Calculated properties

B3LYP-D4/C-PCM predicts that the aqueous cleavage of the Si-O bond of Si(C(CH3)3)(CH3)2-OSiH3 (a cluster model of a silylated oxide or low-k film) by water (helped by H3PO4) (reactants plus 3 explicit H2O, etchant conc. 1 M, direct non-adduct route) (remark: this method missed its lab check) has a Gibbs energy change at 25 °C on going from the structure at the foot of the ωB97M-V barrier to the one at its top of 130.4 kJ mol⁻¹.

B3LYP-D4/C-PCM gives wet-chemical oxidation of the Si-Si bond in the silicon model cluster SiF<sub>3</sub>-SiF<sub>3</sub> by aqueous H<sub>2</sub>O<sub>2</sub> (microsolvated by 3 additional H2O, c(etchant) = 1 mol/L, oxidation in multiple steps) (remark: this method missed its lab check) a Gibbs energy change at 25 °C on going from the structure at the foot of the ωB97M-V barrier to the one at its top of 10.1 kJ mol⁻¹.

B3LYP-D4/C-PCM predicts that the aqueous cleavage of the Sn-O bond of SnF3-OSi(OH)3 (a cluster model of a silicate of Sn) by OH⁻ (3 further explicit waters, etchant at 1 mol/L, hydrolysis) (remark: this method missed its lab check; the metal has fewer neighbors than in many solids, so may react far more easily than its film; the metal may hold too few waters; ωB97M-V's barriers on metals are below measured ones; forms with a further bridge, which can be much lower, were left out) has a Gibbs energy change at 25 °C on going from the structure at the foot of the ωB97M-V barrier to the one at its top of 52.4 kJ mol⁻¹.

B3LYP-D4/C-PCM gives the aqueous Zr(OH)F<sub>2</sub>-OZr(OH)<sub>3</sub> + HF<sub>2</sub>⁻ reaction (Zr–O cleavage, ZrO<sub>2</sub> cluster model) (3 added explicit waters, c(etchant) = 1 mol/L, via initial addition of the new group to the metal) (remark: this method missed its lab check; the metal has fewer neighbors than in many solids, so may react far more easily than its film; the metal may hold too few waters; ωB97M-V's barriers on metals are below measured ones; forms with a further bridge, which can be much lower, were left out) a Gibbs energy change at 25 °C on going from the structure at the foot of the ωB97M-V barrier to the one at its top of 52.5 kJ mol⁻¹.

B3LYP-D4/C-PCM gives the aqueous cleavage of the Si-Ge bond of Si(GeH3)2(OH)-GeH3 (a cluster model of SiGe) by F⁻ with NH4⁺ (3 further explicit waters, etchant at 1 mol/L, its parts already together, associative path) (remark: this method missed its lab check; ωB97M-V's barriers for Ge and SiGe are far above those from measured etch rates) a Gibbs energy change at 25 °C on going from the structure at the foot of the ωB97M-V barrier to the one at its top of 65.5 kJ mol⁻¹.

B3LYP-D4/C-PCM predicts that the aqueous cleavage of the Ge-Ge bond of Ge(GeH3)3-GeH3 (a cluster model of germanium) by NH2O⁻ (3 further explicit waters, etchant at 1 mol/L, direct path with no adduct) (remark: this method missed its lab check; ωB97M-V's barriers for Ge and SiGe are far above those from measured etch rates) has a Gibbs energy change at 25 °C on going from the structure at the foot of the ωB97M-V barrier to the one at its top of 132.0 kJ mol⁻¹.

B3LYP-D4/C-PCM gives the H<sub>3</sub>PO<sub>4</sub>-facilitated splitting of the Si–N linkage of Si(NH<sub>2</sub>)<sub>2</sub>F-NH<sub>2</sub> (a molecular model of silicon nitride) by water in aqueous media (3 additional explicit H₂O, etchant at 1 mol L⁻¹, associative reaction path) (remark: this method missed its lab check; another of the molecules may react from a side branch more easily; ωB97M-V's Si-N barriers are far below those from measured etch rates) a Gibbs energy change at 25 °C on going from the structure at the foot of the ωB97M-V barrier to the one at its top of 46.1 kJ mol⁻¹.

B3LYP-D4/C-PCM gives the aqueous cleavage of the Si-O bond of Si(OH)2-O in the ring Si(OH)2O(SiH2O)4 (a cluster model of SiO2) by HO2⁻ (keeping its O-O bond) (3 further explicit waters, etchant at 1 mol/L, associative path) (remark: this method missed its lab check) a Gibbs energy change at 25 °C on going from the structure at the foot of the ωB97M-V barrier to the one at its top of 70.8 kJ mol⁻¹.

B3LYP-D4/C-PCM predicts that the Ti-O bond scission of Ti(OSiH<sub>3</sub>)<sub>2</sub>(OH)-OSiH<sub>3</sub> by water in aqueous solution, as a cluster model of Ti silicate (microsolvated by 3 additional waters, hydrolysis in pure water) (remark: this method missed its lab check; the metal has fewer neighbors than in many solids, so may react far more easily than its film; the metal may hold too few waters; ωB97M-V's barriers on metals are below measured ones; forms with a further bridge, which can be much lower, were left out) has a Gibbs energy change at 25 °C on going from the structure at the foot of the ωB97M-V barrier to the one at its top of 52.1 kJ mol⁻¹.

B3LYP-D4/C-PCM gives the hydrolytic cleavage of the Si-O bond in aqueous Si(CH<sub>3</sub>)<sub>2</sub>F-OSiH<sub>3</sub> (a cluster representing a low-k OSG dielectric) (3 additional explicit water molecules, pure water, associative mechanism) (remark: this method missed its lab check) a Gibbs energy change at 25 °C on going from the structure at the foot of the ωB97M-V barrier to the one at its top of 102.3 kJ mol⁻¹.

B3LYP-D4/C-PCM gives the aqueous cleavage of the Si-O bond of Si(OH)2-O in the ring Si(OH)2O(SiH2O) (a cluster model of strained SiO2) by F⁻ with NH4⁺ (associative mechanism, 3 additional explicit waters, preformed etchant complex at 1 mol/L) (remark: this method missed its lab check) a Gibbs energy change at 25 °C on going from the structure at the foot of the ωB97M-V barrier to the one at its top of 18.8 kJ mol⁻¹.

B3LYP-D4/C-PCM gives the aqueous cleavage of the Ga-N bond of Ga(OH)F(H2O)-NHGa(OH)2(H2O) (a cluster model of GaN) by HF (3 further explicit waters, etchant at 1 mol/L, a path on which the metal first binds the new group) (remark: this method missed its lab check; the metal has fewer neighbors than in many solids, so may react far more easily than its film; the metal may hold too few waters; ωB97M-V's barriers on metals are below measured ones; forms with a further bridge, which can be much lower, were left out) a Gibbs energy change at 25 °C on going from the structure at the foot of the ωB97M-V barrier to the one at its top of 62.5 kJ mol⁻¹.

B3LYP-D4/C-PCM gives the Si-H bond of Si(SiH<sub>3</sub>)<sub>2</sub>(OH)-H, a model cluster for silicon, oxidized by aqueous H<sub>2</sub>O<sub>2</sub> in the presence of HCl (1 mol dm⁻³ preassociated etchant, 3 further water molecules treated explicitly, oxidation in more than one elementary step) (remark: this method missed its lab check) a Gibbs energy change at 25 °C on going from the structure at the foot of the ωB97M-V barrier to the one at its top of 94.0 kJ mol⁻¹.

B3LYP-D4/C-PCM gives the aqueous cleavage of the Si-N bond of Si(NH2)3-N(SiH3)2 (a cluster model of silicon nitride) by HCl (3 further explicit waters, etchant at 1 mol/L, its parts already together, direct path with no adduct) (remark: this method missed its lab check; another of the molecules may react from a side branch more easily; ωB97M-V's Si-N barriers are far below those from measured etch rates) a Gibbs energy change at 25 °C on going from the structure at the foot of the ωB97M-V barrier to the one at its top of 106.1 kJ mol⁻¹.

B3LYP-D4/C-PCM predicts that the aqueous cleavage of the Si-O bond of Si(OH)3-OC2H5 (a cluster model of deposited SiO2) by water (3 additional explicit water molecules, pure water, associative mechanism) (remark: this method missed its lab check) has a Gibbs energy change at 25 °C on going from the structure at the foot of the ωB97M-V barrier to the one at its top of 97.4 kJ mol⁻¹.

B3LYP-D4/C-PCM predicts that aqueous-phase rupture of the Si–O linkage by HF in gallium silicate modeled as the cluster SiF<sub>3</sub>-OGa(OH)<sub>2</sub>(H<sub>2</sub>O) (3 additional explicit H₂O, etchant at 1 mol L⁻¹, associative reaction path) (remark: this method missed its lab check; the metal has fewer neighbors than in many solids, so may react far more easily than its film; the metal may hold too few waters; forms with a further bridge, which can be much lower, were left out) has a Gibbs energy change at 25 °C on going from the structure at the foot of the ωB97M-V barrier to the one at its top of 27.1 kJ mol⁻¹.

B3LYP-D4/C-PCM gives Si–O scission by H<sub>2</sub>F<sub>3</sub>⁻(aq) at the Si(OH)<sub>2</sub>-O linkage of the ring cluster Si(OH)<sub>2</sub>O(SiH<sub>2</sub>O)<sub>2</sub> representing strained SiO<sub>2</sub> (3 additional explicit H₂O, etchant at 1 mol L⁻¹, associative reaction path) (remark: this method missed its lab check) a Gibbs energy change at 25 °C on going from the structure at the foot of the ωB97M-V barrier to the one at its top of 52.6 kJ mol⁻¹.

B3LYP-D4/C-PCM gives the aqueous cleavage of the Ti-O bond of TiF<sub>3</sub>-OSi(OH)<sub>3</sub> (a cluster model of a silicate of Ti) by acid hydrolysis with H<sub>3</sub>O⁺ (with 3 extra water molecules treated explicitly, 1 mol L⁻¹ etchant, via hydrolysis) (remark: this method missed its lab check; the metal has fewer neighbors than in many solids, so may react far more easily than its film; the metal may hold too few waters; ωB97M-V's barriers on metals are below measured ones; forms with a further bridge, which can be much lower, were left out) a Gibbs energy change at 25 °C on going from the structure at the foot of the ωB97M-V barrier to the one at its top of 45.2 kJ mol⁻¹.

B3LYP-D4/C-PCM predicts that the aqueous cleavage of the Si-O bond of Si(OSi(OH)3)(OH)2-OSi(OH)3 (a cluster model of SiO2) by water (helped by H3PO4) (3 additional explicit H₂O, etchant at 1 mol L⁻¹, associative reaction path) (remark: this method missed its lab check) has a Gibbs energy change at 25 °C on going from the structure at the foot of the ωB97M-V barrier to the one at its top of 60.3 kJ mol⁻¹.

B3LYP-D4/C-PCM predicts that the aqueous cleavage of the Cd-S bond of Cd(OH)(H2O)2-SH (a cluster model of CdS) by water (3 further explicit waters, in pure water, hydrolysis) (remark: this method missed its lab check; the metal has fewer neighbors than in many solids, so may react far more easily than its film; the metal may hold too few waters; ωB97M-V's barriers on metals are below measured ones) has a Gibbs energy change at 25 °C on going from the structure at the foot of the ωB97M-V barrier to the one at its top of 72.2 kJ mol⁻¹.

B3LYP-D4/C-PCM gives aqueous-phase Ge–F scission of Ge(OH)<sub>3</sub>-F by the HF<sub>2</sub>⁻ ion (3 additional explicit H₂O, etchant at 1 mol L⁻¹, associative reaction path) (remark: this method missed its lab check) a Gibbs energy change at 25 °C on going from the structure at the foot of the ωB97M-V barrier to the one at its top of 19.7 kJ mol⁻¹.

B3LYP-D4/C-PCM predicts that the aqueous cleavage of the Sn-O bond of Sn(CH3)2(OH)-OSn(OH)2CH3 (a cluster model of a tin-oxo resist) by HCl (3 further explicit waters, etchant at 1 mol/L, its parts already together, a path on which the metal first binds the new group) (remark: this method missed its lab check; the vibrations don't confirm a saddle; a lower path may exist; the metal has fewer neighbors than in many solids, so may react far more easily than its film; the metal may hold too few waters; ωB97M-V's barriers on metals are below measured ones; forms with a further bridge, which can be much lower, were left out) has a Gibbs energy change at 25 °C on going from the structure at the foot of the ωB97M-V barrier to the one at its top of 23.2 kJ mol⁻¹.

B3LYP-D4/C-PCM predicts that the aqueous cleavage of the In-O bond of InCl2(H2O)-OIn(OH)2(H2O) (a cluster model of In2O3) by acid hydrolysis with H3O⁺ (3 further explicit waters, etchant at 1 mol/L, hydrolysis) (remark: this method missed its lab check; the metal has fewer neighbors than in many solids, so may react far more easily than its film; the metal may hold too few waters; ωB97M-V's barriers on metals are below measured ones; forms with a further bridge, which can be much lower, were left out) has a Gibbs energy change at 25 °C on going from the structure at the foot of the ωB97M-V barrier to the one at its top of 33.9 kJ mol⁻¹.

B3LYP-D4/C-PCM predicts that Si–H bond breaking in the native-oxide-on-silicon model Si(OSiH<sub>3</sub>)(SiH<sub>3</sub>)<sub>2</sub>–H by the OH⁻ anion and N(CH<sub>3</sub>)<sub>4</sub>⁺ cation in aqueous solution (associative mechanism, 3 additional explicit waters, preformed etchant complex at 1 mol/L) (remark: this method missed its lab check; rough, as its top isn't a saddle) has a Gibbs energy change at 25 °C on going from the structure at the foot of the ωB97M-V barrier to the one at its top of 35.0 kJ mol⁻¹.

B3LYP-D4/C-PCM gives the reaction of HCl with WO<sub>2</sub>(OH)–OWO<sub>2</sub>OH (model compound for WO<sub>3</sub>) that cleaves the W–O linkage in aqueous solution (microsolvated by 3 additional H2O, c(preassociated etchant) = 1 mol/L, entering ligand first adds to the metal center) (remark: this method missed its lab check; the metal has fewer neighbors than in many solids, so may react far more easily than its film; the metal may hold too few waters; ωB97M-V's barriers on metals are below measured ones; forms with a further bridge, which can be much lower, were left out) a Gibbs energy change at 25 °C on going from the structure at the foot of the ωB97M-V barrier to the one at its top of 46.4 kJ mol⁻¹.

B3LYP-D4/C-PCM gives the aqueous cleavage of the Hf-O bond of Hf(OH)3-OZr(OH)3 (a cluster model of doped or mixed HfO2) by acid hydrolysis with H3O⁺ (3 further explicit waters, etchant at 1 mol/L, hydrolysis) (remark: this method missed its lab check; a lower path may exist; the metal has fewer neighbors than in many solids, so may react far more easily than its film; the metal may hold too few waters; ωB97M-V's barriers on metals are below measured ones; forms with a further bridge, which can be much lower, were left out) a Gibbs energy change at 25 °C on going from the structure at the foot of the ωB97M-V barrier to the one at its top of 53.4 kJ mol⁻¹.

B3LYP-D4/C-PCM gives the oxidation of the Si-Si bond of SiF-Si by ClO⁻ in water, at a corner of a ten-atom silicon cage capped with H as on a (111) face (cluster model) (microsolvated by 3 additional H2O, c(etchant) = 1 mol/L, oxidation in multiple steps) (remark: this method missed its lab check; the vibrations don't confirm a saddle; only the oxidant's O transfer was searched, and its Cl transfer may be much faster) a Gibbs energy change at 25 °C on going from the structure at the foot of the ωB97M-V barrier to the one at its top of 48.2 kJ mol⁻¹.

B3LYP-D4/C-PCM gives the aqueous cleavage of the Si-N bond of SiCl(OH)2-NHSiH3 (a cluster model of nitride with leftover Cl) by HO2⁻ (keeping its O-O bond) (3 additional explicit H₂O, etchant at 1 mol L⁻¹, associative reaction path) (remark: this method missed its lab check; ωB97M-V's Si-N barriers are far below those from measured etch rates) a Gibbs energy change at 25 °C on going from the structure at the foot of the ωB97M-V barrier to the one at its top of 52.3 kJ mol⁻¹.

B3LYP-D4/C-PCM gives the aqueous cleavage of the B-N bond of B(NH2)(OH)-NHB(NH2)2 (a cluster model of boron nitride) by H3PO4 (3 further explicit waters, etchant at 1 mol/L, associative path) (remark: this method missed its lab check; probably overstates the barrier, as another protonated group would leave first) a Gibbs energy change at 25 °C on going from the structure at the foot of the ωB97M-V barrier to the one at its top of 44.3 kJ mol⁻¹.

B3LYP-D4/C-PCM predicts that H<sub>2</sub>PO<sub>4</sub>⁻-mediated Si–N bond breaking in the Si(NHSiH<sub>3</sub>)(NH<sub>2</sub>)<sub>2</sub>-NHSiH<sub>3</sub> cluster model of silicon nitride in water (3 additional explicit H₂O, etchant at 1 mol L⁻¹, associative reaction path) (remark: this method missed its lab check; ωB97M-V's Si-N barriers are far below those from measured etch rates) has a Gibbs energy change at 25 °C on going from the structure at the foot of the ωB97M-V barrier to the one at its top of 33.0 kJ mol⁻¹.

B3LYP-D4/C-PCM gives the H<sub>3</sub>PO<sub>4</sub>-assisted Si-N hydrolysis step in aqueous etching of SiCN (modeled by the SiF<sub>3</sub>-NHSi(CH<sub>3</sub>)<sub>3</sub> cluster) (3 additional explicit H₂O, etchant at 1 mol L⁻¹, associative reaction path) (remark: this method missed its lab check; ωB97M-V's Si-N barriers are far below those from measured etch rates) a Gibbs energy change at 25 °C on going from the structure at the foot of the ωB97M-V barrier to the one at its top of 56.0 kJ mol⁻¹.

B3LYP-D4/C-PCM gives neutral Zr–O bond hydrolysis in Zr(OH)<sub>3</sub>–OZr(OH)<sub>3</sub> (ZrO<sub>2</sub> cluster model) in water (microsolvated with 1 extra H2O, in neat H2O, hydrolysis mechanism) (remark: this method missed its lab check; the metal has fewer neighbors than in many solids, so may react far more easily than its film; the metal may hold too few waters; ωB97M-V's barriers on metals are below measured ones; forms with a further bridge, which can be much lower, were left out) a Gibbs energy change at 25 °C on going from the structure at the foot of the ωB97M-V barrier to the one at its top of 45.1 kJ mol⁻¹.